DFT results

r²SCAN predicts that HfNbC₂ (R-3m) has a crystal elongation from the Wulff construction of 1, a Wulff shape flatness of 1, an area fraction of the dominant facet family in the Wulff shape of 100 %, a Wulff-averaged surface energy of 1.67 J/m², a formation energy of a 5 nm nanoparticle of -0.697 eV per atom and a Wulff crystal sphericity of 0.81.

r²SCAN+rVV10 gives monoclinic Y₂O₃ a crystal elongation from the Wulff construction of 1.04, a Wulff shape flatness of 1.23, an area fraction of the dominant facet family in the Wulff shape of 26 %, a Wulff-averaged surface energy of 1.29 J/m², a formation energy of a 5 nm nanoparticle of -3.752 eV per atom and a Wulff crystal sphericity of 0.889. In the lab, Y2O3 (C2/m) shows a mean surface energy of 2.78 J/m² (monoclinic, surface enthalpy).